According to ωB97M-V//ωB97X-D3(BJ), the gas-phase dissociation Ir(dmae)2⁺ → Ir(dmae)⁺ + dmae (dmae: 2-dimethylaminoethoxo) (remark: not checked against measurements) has a dissociation energy at 0 K of 6.12 eV.
At the r2SCAN+rVV10 level, substitutional vanadium at the Mo site with an adjacent H adatom in free-standing monolayer 2H-MoTe₂ (remark: the same atoms are lower as another defect; such values missed their lab check) shows a (-1/-2) CTL above the VBM of 1.84 eV, a (-1/-2) CTL below the CBM of -0.66 eV and an absolute (-1/-2) transition level (vacuum level = 0) of -3.24 eV.
At the HSE06 ΔSCF on r2SCAN geometries level, an O atom (neighbours Zn at 1.96 Å (which has 4 O), Zn at 1.98 Å (4 O), In at 2.17 Å (5 O), In at 2.35 Å (6 O); 2.43 Å from the defect) at interstitial H (charge -1; as H on metal; nearest metals Zn at 1.6 Å, In at 1.9 Å, Zn at 2.4 Å, Zn at 2.7 Å and In at 2.8 Å) in amorphous oxide of In and Zn in the atomic ratio 1:1 (remark: not checked against measurements; a learned potential made the glass; usually not the lowest form at this charge; without the cell's charged background, about 0.2 eV higher per unit of positive charge) shows a ΔE_B(O 1s) with respect to the pristine-film O average of -0.14 eV.
At the DFT-r2SCAN level, an O atom (bonded to 2 In and 1 Ga at 1.84 to 2.10 Å) in low-density amorphous structure of InGaZnO₄ at 5.24 grams per cubic centimetre (defect-free, melt-quenched sample 6) (remark: such values missed their lab check; a learned potential made the glass) shows a nuclear quadrupole coupling constant C_Q of ¹⁷O of 5.38 MHz and an asymmetry parameter of the nuclear quadrupole interaction of 0.25.